{"compound": "lithium carbide LiC", "space_group": "P-6m2", "method": "PBE", "remark": "doubtful: it includes the strain energy of another functional's geometry", "relative energy E_rel (reference: Immm structure) [meV atom⁻¹]": 1602}
{"compound": "CsCl-type indium bismuthide", "method": "MACE-MPA-0 (machine-learned potential)", "relative energy E_rel (reference: Immm structure) [meV atom⁻¹]": 39.20}